Simulation summary

ω-titanium, uniaxial [0001] strain of +0.5% | GFN1-xTB (tight binding) | energy relative to the unstrained cell: 0.481 meV/atom | uniaxial stress, positive in tension: 1.029 GPa
orthorhombic PtHfGe [Pnma], +1% (010) biaxial strain | HSE06 | energy relative to the unstrained cell: 3.118 meV/atom | mean in-plane stress, positive in tension: 2.928 GPa